Computed values

B2GP-PLYP-D3(BJ)//ωB97X-D3(BJ) run on gas-phase dissociative ionization e⁻ + Si(NH2)(OMe) → Si(NH2) + OCH3⁺ (rearranged) + 2 e⁻ (remark: not checked against measurements) finished: 0 K thermochemical threshold energy = 11.77 eV
ωB97M-V//r2SCAN+rVV10 run on H-covered GaP(001)-2×2, reaction Mg(C5H5)2(g) + H* → MgC5H5* + C5H6(g) (exchange with a surface group; the molecule's C atom bonds to the surface group's H atom, and the rest of the molecule stays on the surface) at a surface P atom, one H on each dimer, 1.18 nm² cell (remark: not checked against measurements) finished: activation energy from the adsorbed state = 1.43 eV, transition-state energy relative to the separated reactants = 0.57 eV, energy barrier of the reverse surface reaction, from adsorbed products = 0.89 eV, overall reaction barrier, maximum energy rise from any state to a subsequent state, including product desorption = 1.43 eV